Simulation summary

crystal, space group, case, theory, result
Zn5Se4S, "R3m, no. 160", "(01-120) slab, top layer Zn5Se4S, then Zn5Se4S, from the bulk band edges", r2SCAN, ionization energy 5.93 eV
Ni4B3, C2/c, "(11-1) surface, ending in Ni over 2 Ni", r2SCAN, tensile surface stress averaged over directions 2.6 N/m
scandium trifluoride, "Pm-3m, no. 221", "(110) slab, top layer half a plane of F, then ScF", r2SCAN, surface energy 0.82 J/m2
Hf2CuGe4, Cmcm, "(110) surface, ending in Hf over Ge, Ge and Cu", r2SCAN, outer atoms move out from slab middle (Hf) -0.33 Å